DFT results

## 2-atom Sn cluster on TiN(111) terminated by a complete O layer at the positions of the next N layer, lowest in energy among the flat-lying isomers
r2SCAN+rVV10 results
remark: an idealized termination
shortest Sn-Sn bond length in the cluster: 3.76 angstrom
shortest bond length to surface O: 2.12 angstrom
Q_Bader of the cluster: 2.73 e
cluster-projected net spin moment, Hirshfeld scheme: 0.0 Bohr magnetons
adhesion energy from a single-point free-cluster reference at the supported geometry (positive if bound): 4.17 eV